Simulation summary

formula, symmetry, system, method, result
GaAl2In3N6, #157, -, DFT (LDA), maximum phonon frequency at Γ (simulation cell) 717.6 cm^-1; mixing enthalpy with respect to P3m1 InAlN2 and P3m1 InGaN2 -0.685 meV atom⁻¹; orientationally averaged effective hole mass (harmonic average) 0.388 mₑ; modulus of rigidity (Hill average) 77.29 GPa; Young's modulus E in the Hill approximation 201.3 GPa; Poisson's ratio (Voigt–Reuss–Hill average) 0.302
ordered Cs4NBr0.5Cl0.5, #216, -, DFT-PBEsol, maximum phonon frequency at Γ (simulation cell) 220.6 cm^-1
ordered Mg0.25Zn0.75O, #221, -, DFT-PBE, maximum phonon frequency at Γ (simulation cell) 462.9 cm^-1; mixing enthalpy with respect to Fm-3m ZnO and Fm-3m MgO -9.011 meV atom⁻¹
Ag6Ca6SbAsP4, #174, -, DFT-r2SCAN, maximum phonon frequency at Γ (simulation cell) 259.8 cm^-1; mixing enthalpy with respect to P-62m Ca3Ag3AsP2 and P-62m Ca3Ag3SbP2 4.241 meV atom⁻¹
SrCaTiSnO6, I-4, -, MACE-MPA-0 (machine-learned potential), maximum phonon frequency at Γ (simulation cell) 755.0 cm^-1
Mo3Nb2ZrC6, #10, -, MACE-MPA-0 (machine-learned potential), maximum phonon frequency at Γ (simulation cell) 649.3 cm^-1
ordered InSb0.5P0.5, #115, -, MACE-MPA-0+D3(BJ) (machine-learned potential), maximum phonon frequency at Γ (simulation cell) 294.1 cm^-1; mixing enthalpy with respect to F-43m InSb and F-43m InP 33.23 meV atom⁻¹
PbSnCs2Cl3Br3, #6, -, PET-MAD-S 1.6 (machine-learned potential), maximum phonon frequency at Γ (simulation cell) 232.7 cm^-1; mixing enthalpy with respect to Amm2 Cs2Pb2Cl3Br3 and Amm2 Cs2Sn2Cl3Br3 2.623 meV atom⁻¹
YSc2Al3N6, Cm, -, MACE-MPA-0 (machine-learned potential), maximum phonon frequency at Γ (simulation cell) 698.2 cm^-1
Sb2TaNbS8, -, sheet, DFT-PBE, maximum phonon frequency at Γ (simulation cell) 335.1 cm^-1
half-Heusler ZnLiAs, -, -, DFT (LDA), maximum phonon frequency at Γ (simulation cell) 382.1 cm^-1
ordered Si0.75Ge0.25, #115, -, DFT-PBE, maximum phonon frequency at Γ (simulation cell) 477.5 cm^-1; ΔH_mix from the Fd-3m end members Ge and Si 14.21 meV atom⁻¹
cubic HgTe, #216, -, Stillinger-Weber (force field), maximum phonon frequency at Γ (simulation cell) 170.8 cm^-1
ordered Cs0.5K0.5YCdN2, #121, -, PW91, maximum phonon frequency at Γ (simulation cell) 516.3 cm^-1; mixing enthalpy with respect to P-4m2 CsYCdN2 and P-4m2 KYCdN2 4.423 meV atom⁻¹
zinc blende CdS, -, -, revPBE+D3(BJ), maximum phonon frequency at Γ (simulation cell) 290.1 cm^-1
HgK4P2, #166, -, DFT-r2SCAN, maximum phonon frequency at Γ (simulation cell) 330.3 cm^-1
ordered Zn0.5Cd0.5GeAs2, #82, -, DFT-PBEsol, maximum phonon frequency at Γ (simulation cell) 266.8 cm^-1; mixing enthalpy with respect to I-42d CdGeAs2 and I-42d ZnGeAs2 7.735 meV atom⁻¹
Pb3Zn6La2Si, #187, -, PET-OMat-S (machine-learned potential), maximum phonon frequency at Γ (simulation cell) 208.8 cm^-1
cubic SnCs2Br6, -, -, DFT-PBEsol, maximum phonon frequency at Γ (simulation cell) 205.8 cm^-1
Bi3ScO4S2, #38, -, MACE-MPA-0 (machine-learned potential), maximum phonon frequency at Γ (simulation cell) 560.0 cm^-1
Ba2SrCaZr4O12, I4/mmm, -, rigid-ion Morse (force field), maximum phonon frequency at Γ (simulation cell) 967.7 cm^-1
Ti2ZrSrBa2O9, #164, -, DFT-PBEsol, maximum phonon frequency at Γ (simulation cell) 789.4 cm^-1
Si4GeC3, P-43m, -, PET-MAD-S 1.6 (machine-learned potential), maximum phonon frequency at Γ (simulation cell) 704.4 cm^-1; mixing enthalpy with respect to F-43m SiGe and F-43m SiC 417.4 meV atom⁻¹
SnI2, #164, -, PBE+D3(BJ), maximum phonon frequency at Γ (simulation cell) 137.9 cm^-1
beta-HGaO2, -, -, DFT-PBE, maximum phonon frequency at Γ (simulation cell) 2586 cm^-1
Li2TaNbO6, R3, -, SevenNet-0+D3(BJ) (machine-learned potential), maximum phonon frequency at Γ (simulation cell) 871.5 cm^-1; mixing enthalpy with respect to R3c LiTaO3 and R3c LiNbO3 1.016 meV atom⁻¹
B4PN3, #221, -, DFT-PBE, maximum phonon frequency at Γ (simulation cell) 829.5 cm^-1
ordered CdTe0.25S0.75, #215, -, Stillinger-Weber (force field), maximum phonon frequency at Γ (simulation cell) 366.4 cm^-1; mixing enthalpy with respect to F-43m CdS and F-43m CdTe 33.92 meV atom⁻¹
GaBAl4N6, #8, -, MACE-MPA-0 (machine-learned potential), maximum phonon frequency at Γ (simulation cell) 846.9 cm^-1
Sn3PbSe4, Pm-3m, -, DFT-PBE, maximum phonon frequency at Γ (simulation cell) 94.21 cm^-1; mixing enthalpy with respect to Fm-3m SnSe and Fm-3m PbSe 4.040 meV atom⁻¹
ordered Na0.5Li0.5H, #123, -, DFT-PBE, maximum phonon frequency at Γ (simulation cell) 1012 cm^-1
Mg3SrSe4, #221, -, DFT-PBEsol, maximum phonon frequency at Γ (simulation cell) 245.6 cm^-1; mixing enthalpy with respect to Fm-3m MgSe and Fm-3m SrSe 135.3 meV atom⁻¹